Simulation summary

We ran DD-PBE0 on HSE06 geometries on F on N's site next to Mn on Ga's site in wurtzite GaN [P63mc] (charge +2, spin 2, about Cs symmetry, nucleus: Mn with 3 N at 1.90 to 1.92 Å and 1 F at 2.29 Å, part of the defect and with the most spin) (remark: not checked against measurements) and found that its ⁵⁵Mn quadrupole coupling constant C_Q is -81.6 MHz.
We ran PBEsol on HSE06 geometries on Mn_i in zinc-blende SiGe [F-43m] (an ordered alloy, charge 0, spin 3/2, about C3v symmetry, nucleus: Mn with 4 Si at 2.43 to 2.53 Å and 6 Ge at 2.77 to 2.86 Å, part of the defect and with the most spin) (remark: not checked against measurements; the ground state is unsure) and found that its ⁵⁵Mn quadrupole coupling constant C_Q is 24.5 MHz.
When Mn on Ti's site in anatase TiO2 [I41/amd] (charge -1, spin 2, about D2d symmetry, nucleus: Mn with 6 O at 1.90 to 2.02 Å, part of the defect and with the most spin) is calculated with HSE (remark: not checked against measurements), the ⁵⁵Mn quadrupole coupling constant C_Q is 49.6 MHz and the asymmetry parameter of the electric-field-gradient (EFG) tensor is 0.00.
When Mn_Si in sinoite (disilicon dinitride oxide) (charge 0, spin 3/2, about C1 symmetry, nucleus: Mn with 1 O at 1.77 Å and 3 N at 1.81 to 1.84 Å, part of the defect and with the most spin) is calculated with DD-PBE0 on HSE06 geometries (remark: not checked against measurements; the sign means little, as η is near 1), the ⁵⁵Mn quadrupole coupling constant C_Q is -75.2 MHz.